Simulation summary

SiP2 (space group P2); r2SCAN+rVV10; density 2.74 g/cm³; energy above competing phases 195 meV/atom; cohesive energy 3.95 eV/atom; states at Fermi level 0.22 per eV per atom
NaBO2 (space group P2_1); r2SCAN+rVV10; shear modulus 42 GPa; Young's modulus 105 GPa
Sr2SbI (space group R3m); HSE; theoretical least direct gap 1.94 eV
Fe2CoGe (space group P4/nmm); r²SCAN; volume 11.6 Å³ per atom
LiNbO2 (space group R-3m); r²SCAN; density 5.68 g/cm³; energy above competing phases 29 meV/atom; cohesive energy 6.00 eV/atom
Ga2SiSe (space group I-42d); GGA-PBE; theoretical least direct gap 0.81 eV
Fe2CrO3F3 (space group R-3); r2SCAN+U (remark: the magnetic order is undecided); largest atomic moment 4.02 μB; magnetisation 0.00 T; lead of parallel spins over the best other order -137 meV per magnetic atom
HgSiO3 (space group Pnma); HSE; theoretical least direct gap 4.46 eV